Computed values

Compound & Symmetry & Method & E_coh [eV per atom] \\
\hline
Cu12Sb4S13 tetrahedrite & - & DFT (r2SCAN) & 3.60 \\
A15 Nb3Au & - & DFT (r2SCAN) & 5.81 \\
Cs2HgSn3S8 & P212121, no. 19 & r2SCAN+rVV10 & 3.42 \\
orthorhombic barium orthosilicate & - & DFT (r2SCAN) & 6.14 \\
B2 YMg & Pm-3m, no. 221 & DFT (r2SCAN) & 3.03 \\
Ti2Ag & I4/mmm & DFT (r2SCAN) & 4.12 \\
fluorite cerium dioxide & - & DFT (r2SCAN) & 6.92 \\
TiRh & P4/mmm & r2SCAN+rVV10 & 6.16 \\